{"compound": "L12 InPt₃", "system": "indium-site gold, on 1 of 8 sublattice sites", "method": "DFT (PBEsol)", "density of states within about 0.4 eV of the Fermi level [states/eV per atom]": 0.774}